Simulation summary

With optB88-vdW//rev-vdW-DF2, we obtain for TiI3* → TiI2* + I* on C49 TiSi2(021) (Si-terminated, a < c < b setting) (remark: the same calculation in rev-vdW-DF2 missed its lab check) an activation barrier relative to the adsorbed reactant of 0.24 eV.